Simulation summary

When CsCrF4 in P-62m is calculated with HSE, the calculated VBM–CBM gap is 5.1 eV.
When RbLiLaBr5 in C2/c is calculated with r2SCAN+rVV10, the ΔE(VB1–VB2) is 0.00 eV.
When Ba3Sn2As4 in P21/c is calculated with r2SCAN+rVV10, the elastic stiffness constant C44 is 34.9 GPa, the elastic stiffness constant C55 is 33.1 GPa, the elastic stiffness constant C66 is 24.6 GPa, the elastic stiffness constant C15 is -12.4 GPa, the elastic stiffness constant C25 is 11.4 GPa and the elastic stiffness constant C35 is -1.2 GPa.
We ran r²SCAN on Rb2Zn(H2P2O7)2·2H2O in P-1 and found that its elastic stiffness constant C45 is 0.8 GPa, its elastic stiffness constant C46 is 1.1 GPa and its elastic stiffness constant C56 is 1.3 GPa.
We ran r2SCAN+rVV10 shifted to the HSE06 gap on C15H14FeO4 in Cc and found that its direct absorption edge (α = 1 μm⁻¹) is 4.36 eV, its calculated onset energy in excess of the band gap Eg is 0.00 eV, its direct absorption edge (α = 10 μm⁻¹) is 5.37 eV, its 589 nm absorption coefficient due to k-conserving transitions is 0.00 per μm and its ideal solar cell efficiency η (thickness L = 0.5 μm, direct absorption) is 0.0 %.
We ran r²SCAN on the Sr-Pt-Ga compound Sr2Pt5Ga4 in Fmmm and found that its cell volume per atom is 20 Å³ per atom.
We ran r²SCAN on the Mg-Rh-Sn compound Mg2RhSn2 in C2/m and found that its DOS at EF is 0.37 per eV per atom.
When SmCuSn in P63/mmc is calculated with r²SCAN, the reflectivity (450 nm) is 33 %, the reflectivity (550 nm) is 42 %, the reflectivity (633 nm) is 52 % and the reflectivity (650 nm) is 55 %.
When BaAg2Te2Se6 in P-1 is calculated with r2SCAN+rVV10 shifted to the HSE06 gap, the calculated onset energy in excess of the band gap Eg is 0.44 eV, the direct absorption edge (α = 10 μm⁻¹) is 1.62 eV, the 589 nm absorption coefficient due to k-conserving transitions is 58 per μm and the ideal solar cell efficiency η (thickness L = 0.5 μm, direct absorption) is 20.6 %.
We ran r²SCAN on the yttrium silver silicide Y3Ag4Si4 in Immm and found that its B0 is 102 GPa.
We ran r2SCAN+rVV10 on the cesium potassium uranium selenide Cs2KUSe4 in P2/m and found that its electron mass parallel to the b-axis is 2.9 m₀ and its conduction-band effective mass at 2° from [101] is 26 m₀.
We ran r²SCAN on the barium strontium tantalum oxide Ba2SrTaO6 in P21/c and found that its magnetic moment per atom is 0.1 μ_B/atom.